Computed values

Al-terminated RuAl(100) with one Ru atom 1.3 Å below the surface replaced by Sc | rev-vdW-DF2 (remark: this method missed its lab check on pure metals) | substitution energy (Sc taken from solid Sc, Ru returned to solid Ru): 0.88 eV | segregation energy (from the like site 4.3 Å deep, negative if this site is favored): 0.72 eV
the reaction Al(CH3)2F* → Al(CH3)2* + F* on Rh(111) | harmonic transition-state theory on r2SCAN+rVV10//rev-vdW-DF2 (remark: the same calculation in rev-vdW-DF2 missed its lab check on barriers; the slab's lower magnetic state isn't used) | log10 of the forward rate constant in s⁻¹ (200 °C): -3.0 | log10 of the forward rate constant in s⁻¹ (300 °C): -0.1 | log10 of the forward rate constant in s⁻¹ (400 °C): 1.9 | log10 of the backward rate constant in s⁻¹ (300 °C, per site at unit coverages): 11.7 | log10 of the reaction probability per collision from the gas (300 °C): 0.0
monoclinic P21/c ZrO2 with 18.8% cation-site Fe doping and 4.69% of O sites vacant for charge compensation, 0 GPa, Zr26Fe6O61 quasirandom supercell, single configuration | r2SCAN+rVV10 (remark: not checked against measurements; an electronic state is unsure) | mean optical permittivity: 5.06
InGaZnO4 (amorphous, low density, 5.24 g/cm³), O atom (neighbours Ga at 1.92 Å (which has 4 O), Ga at 1.94 Å (4 O), Zn at 2.00 Å (3 O), Zn at 2.34 Å (4 O); 2.68 Å from the defect) at an O vacancy (charge 0; the missing O was bonded to 2 In and 2 Zn; nearest metals In at 1.7 Å, Zn at 1.9 Å, In at 2.1 Å, Zn at 2.1 Å and Ga at 3.4 Å) | LAK with a full core hole on r2SCAN geometries (remark: such values missed their lab check; a learned potential made the glass) | shift of the onset of the O K-edge absorption (relative to the same atom without the defect): -0.14 eV | shift of the centroid of the O K-edge absorption (relative to the same atom without the defect): -0.26 eV
monoclinic P21/c HfO2 with 6.25% cation-site Al doping and 1.56% of O sites vacant for charge compensation, on a (001) polar-phase template at 0% epitaxial strain, in its own energetically favored orientation, one Hf30Al2O63 quasirandom configuration | r2SCAN+rVV10 (remark: not checked against measurements) | energy relative to the polar Pca21 film: -30.8 meV per formula unit
gas-phase dissociative electron attachment e⁻ + SnCl2(NMe2) → SnCl2 + NMe2⁻ | r2SCAN-D4//ωB97X-D3(BJ) (remark: not checked against measurements) | thermochemical threshold energy at 0 K: 0.69 eV
Ru(CH2CHCH2)2(cod) adsorbed on Ru(0001), cod: 1,5-cyclooctadiene | optB88-vdW//rev-vdW-DF2 (remark: the same calculation in rev-vdW-DF2 missed its lab check on binding energies) | harmonic free energy of adsorption at 10 Pa (200 °C): -0.20 eV | harmonic free energy of adsorption at 10 Pa (300 °C): 0.08 eV | harmonic free energy of adsorption at 10 Pa (400 °C): 0.35 eV
P_Si in δ-Ni2Si(100) (Ni termination, depth 3.1 Å), indices refer to a cell with b < a < c | r2SCAN+rVV10 on rescaled rev-vdW-DF2 geometries (remark: the same calculation in rev-vdW-DF2 missed its lab check on pure metals) | segregation energy (from the like site 3.5 Å deep, negative if this site is favored): -0.08 eV
gas-phase dissociative electron attachment e⁻ + Ta(NtBu)(NH2) → Ta(NtBu)⁻ + NH2 | r2SCAN-D4//ωB97X-D3(BJ) (remark: not checked against measurements) | thermochemical threshold energy at 0 K: 3.54 eV
an isolated pair of neutral Sr and Ru atoms, lowest electronic state found, spin-unrestricted | scalar-relativistic r2SCAN | expectation value of S² (0.8 Å apart): 0.00 | expectation value of S² (0.9 Å apart): 0.00 | expectation value of S² (1 Å apart): 0.00 | expectation value of S² (1.1 Å apart): 0.00 | expectation value of S² (1.2 Å apart): 0.00 | expectation value of S² (1.3 Å apart): 0.00
diffusion of the B interstitial or interstitialcy along the Σ5 (210)[001] symmetric tilt grain boundary in diamond-cubic Si, with charge 0 | HSE (remark: not checked against measurements) | segregation energy from the same defect in bulk Si (negative if bound): -1.19 eV
(0001) surface of AlN with 3/4 of the first-layer aluminum atoms bonded to NH2 and 1/4 to NH3, etch step *Al + *NH2 + HI(g) → *Al-I + NH3(g) (HI turning NH2 into NH3), computational cell spanning 1.00 nm² in the surface plane | HSE06-D3(BJ)//r2SCAN+rVV10 (remark: one edge is a state of the slab's back; the polar slab has an unscreened field) | calculated gap of the thin slab with its surface states (before the step): 3.42 eV | highest occupied level of the slab (before the step, relative to vacuum): -5.89 eV | lowest unoccupied level of the slab (before the step, relative to vacuum): -2.47 eV